compound	symmetry	functional	bulk modulus [GPa]
AcIr2Ge2	No. 129	r2SCAN	152
BeP2 (beryllium diphosphide)	No. 141	r²SCAN+rVV10	100